Simulation summary

PBEsol predicts that triclinic Mg2Zn3S2O3 (P1) has an electron band mass of 0.21 m0.
GW (G0W0@PBE) gives hexagonal MoSTe (P63mc) a calculated E_gap of 0.81 eV.
r²SCAN predicts that cubic LiTmNiSn (F-43m) has a net spin moment of 0.46 μ_B/atom.
rev-vdW-DF2 predicts that hexagonal CdSnSeTe (P63mc) has an electron band mass of 0.17 m0.